First-principles data

[PBE] MgHg₃Zn₂S₆ [P3m1], neutral Zn_Hg (site 3 of 3), cell size N_atoms = 36: average outward displacement of the defect's nearest neighbors = -0.186 Å, largest displacement of a host atom = 0.193 Å
[PBE] K3Cl2Br [P-6m2], neutral K vacancy (next to 3 Br and 3 Cl), 24-atom cell: average outward displacement of the defect's nearest neighbors = 0.157 Å, largest displacement of a host atom = 0.356 Å
[LDA] AlGaAs2 [Cm], neutral Al vacancy (site 2 of 2), 32-atom cell: average outward displacement of the defect's nearest neighbors = -0.229 Å, largest displacement of a host atom = 0.287 Å
[PBEsol] Al₂NP [R3̄m], neutral v_Al, cell size N_atoms = 28: average outward displacement of the defect's nearest neighbors = -0.066 Å, largest displacement of a host atom = 0.784 Å